Computed values

HSE06 gives a neutral O vacancy defect (VO) (6-fold site) in tetragonal Ba$_2$CuWO$_6$ in I4/mmm, no. 139 (supercell size: 30 atoms) a calculated gap between filled and empty levels of 0.000 eV, a net spin moment of the cell of 1 μB and a largest spin moment on one atom of 0.379 μB.